K2Ni3F8 in C2/m, monoclinic by r²SCAN (remark: the magnetic order is undecided) → net magnetic moment 0.46 μB/atom
Sr9Cu2Zn4O14 in C2/m, monoclinic by HSE06 → net magnetic moment 0.00 μB/atom
TaNiTe2 in Pmna, orthorhombic by r2SCAN+rVV10 → shear modulus 20 GPa, Young's modulus 53 GPa
ScSbTe3 in R3m by r2SCAN+rVV10 → shear modulus 21 GPa, Young's modulus 53 GPa